We ran DFT (PBEsol) on O substituting for N (O_N) in Hf5Zr2N2 (C2/m) (1 in 8) and found that its electronic density of states near the Fermi level (within about 0.4 eV) is 0.843 states/eV per atom.
When Sb substituting for Ge (8-fold site) in Co7Ge3Si (P3m1) (8.33% Sb) is calculated with EV93, the electronic density of states near the Fermi level (within about 0.4 eV) is 1.084 states/eV per atom, the electron spin polarization in an energy window around EF is -35.79 %, the total spin moment per cell is 15.7 Bohr magnetons and the largest on-site spin moment is 1.217 Bohr magnetons.
We ran r2SCAN+SOC on a neutral Ti vacancy defect (Vac_Ti) in Ti2WMoTe8 (P-6m2) (48-atom cell) and found that its electronic density of states near the Fermi level (within about 0.4 eV) is 0.293 states/eV per atom.
When SrCaAu2Ga2 (C2/m) is calculated with BLYP, the electronic density of states near the Fermi level (within about 0.4 eV) is 0.537 states/eV per atom.
When Co substituting for Fe (Co_Fe) in Zr2Nb3Fe (R-3m) (1 in 4) is calculated with r2SCAN meta-GGA, the electronic density of states near the Fermi level (within about 0.4 eV) is 0.861 states/eV per atom.
We ran r2SCAN meta-GGA on CaIn6Sn (P4/mmm) (remark: doubtful) and found that its electronic density of states near the Fermi level (within about 0.4 eV) is 0.409 states/eV per atom.
We ran r2SCAN meta-GGA on BaSrCdHg3 (R3m) and found that its electronic density of states near the Fermi level (within about 0.4 eV) is 0.658 states/eV per atom and its enthalpy of mixing ΔH_mix from the F-43m end members BaSrHg4 and BaSrCd4 is -13.12 meV atom⁻¹.
When a neutral Pt vacancy defect (Vac_Pt) in YPtSi (Pnma) (24-atom cell) is calculated with SOGGA, the electronic density of states near the Fermi level (within about 0.4 eV) is 0.447 states/eV per atom.